When N at the Σ9 (114)[1-10] symmetric tilt grain boundary in bcc W (interstitial, 2.35 solute atoms per nm²) is calculated with PBEsol + Landauer transport (remark: the same calculation in r2SCAN missed its lab check on pure metals' clean boundaries; the functionals differ widely on the added resistance; may not be converged), the solute-induced increase in specific grain boundary resistance is 0.13 fΩ m², the resistance–area product (RA) is 1.35 fΩ m², the mean electron reflectance is 56.3 % and the Landauer conductance per unit area is 0.4159 ×10¹⁵ S/m².